DFT results

HfCl4 adsorbed on the hydroxylated (-111) surface of monoclinic HfO2 carrying 2.3 terminal OH, 2.3 bridging OH and 2.3 H2O per nm², coverage 0.76 per nm², intact by r²SCAN+rVV10 (remark: not checked against measurements; a bond of the surface opens) -> adsorption energy (negative if bound) -2.85 eV
aniline adsorbed on fluorinated α-Al2O3(0001), with 15.3 bridging F per nm², coverage 0.73 per nm², intact by RPA@PBEsol//r²SCAN+rVV10 (remark: not checked against measurements) -> adsorption energy (negative if bound) -0.32 eV
dicobalt hexacarbonyl tert-butylacetylene adsorbed on α-cristobalite SiO2(101) with 2.4 OSiMe3 and 2.4 OH per nm², coverage 0.61 per nm², intact by r²SCAN+rVV10 (remark: not checked against measurements; one of several forms of this termination) -> adsorption energy (negative if bound) -0.67 eV
NH3 adsorbed on H-terminated Si(110), with one H on each top Si atom, coverage 0.80 per nm², intact by HSE06-D3//r²SCAN+rVV10 (remark: not checked against measurements) -> adsorption energy (negative if bound) -0.16 eV
SiMe3(NEt2) adsorbed on Ru(0001), with a full layer of H in fcc hollows, coverage 0.99 per nm², intact by rev-vdW-DF2 (remark: not checked against measurements; at best metastable, as a reacted form is lower in r2SCAN+rVV10) -> adsorption energy (negative if bound) -0.64 eV
cyclo[CH2CH2CH2CHCH] adsorbed on Si-terminated NiSi2(111) by rev-vdW-DF2 (remark: this method missed its lab check) -> adsorption energy (negative if bound) -1.23 eV, formation energy (against CH4(g) and H2(g)) 3.58 eV
NH2 adsorbed on β-Si3N4(0001) with 6.0 NH2 and 6.0 NH per nm², coverage 0.67 per nm², intact by rev-vdW-DF2//r²SCAN+rVV10 (remark: not checked against measurements) -> adsorption energy (negative if bound) -0.33 eV
MoO2(acac)2 adsorbed on Mo(110) precovered with 9.1 H per nm², 1.75 nm² cell, acac: acetylacetonate by optB88-vdW//rev-vdW-DF2 (remark: the same calculation in rev-vdW-DF2 missed its lab check on clean surfaces) -> adsorption energy (negative if bound) -5.59 eV
CH3C(CH2)NCCH2 adsorbed on Si-terminated CoSi2(111) by optB88-vdW//rev-vdW-DF2 (remark: the same calculation in rev-vdW-DF2 missed its lab check) -> adsorption energy (negative if bound) -2.29 eV, formation energy (against CH4(g), NH3(g) and H2(g)) 5.09 eV
CO/diamond(100)-(2×1) with one H on every dimer atom, coverage 0.99 per nm², intact by RPBE-D3//r²SCAN+rVV10 (remark: not checked against measurements) -> adsorption energy (negative if bound) -0.12 eV
HNMe2 adsorbed on TiN(111), with a full layer of NH in the places of the next N, coverage 1.08 per nm², intact by vdW-DF2 (remark: not checked against measurements; an idealized termination) -> adsorption energy (negative if bound) -0.35 eV
CH3F adsorbed on a bare anatase TiO2(101) slab, coverage 0.86 per nm², intact by rev-vdW-DF2//r²SCAN+rVV10 (remark: not checked against measurements) -> adsorption energy (negative if bound) -0.54 eV
tBuNH2 adsorbed on bare Rh(111), coverage 1.01 per nm², intact by rev-vdW-DF2 (remark: the same calculation in r2SCAN+rVV10 missed its lab check) -> adsorption energy (negative if bound) -1.44 eV
NH3 adsorbed on the clean adatom–rest-atom reconstructed Ge(111)-(2×2) surface, coverage 0.60 per nm², intact by HSE06-D3//r²SCAN+rVV10 (remark: the same calculation in r2SCAN+rVV10 missed its lab check; a bond of the surface opens) -> adsorption energy (negative if bound) -0.71 eV
Cl* on Si-precovered, Co/Si-terminated CoSi(100) (16.6 Si*/nm²), 1.56 nm² cell by r²SCAN+rVV10//rev-vdW-DF2 (remark: the same calculation in rev-vdW-DF2 missed its lab check on clean surfaces; the surface itself rearranges; the layer rearranges into a lower form than its reference; the slab's lower magnetic state isn't used) -> adsorption energy (negative if bound) -4.31 eV
(CH3)2NNH2/Ir(111) by optB88-vdW//rev-vdW-DF2 (remark: the same calculation in rev-vdW-DF2 missed its lab check) -> adsorption energy (negative if bound) -1.83 eV, formation energy (against CH4(g), NH3(g) and H2(g)) 1.55 eV